{"formula": "(11-20)-oriented ordered Si0.5Ge0.25Sn0.25 surface", "sg": "R3m", "case": "6.1 Å film with H-terminated surfaces", "xc": "DFT (PBE)", "electron affinity [eV]": 3.18}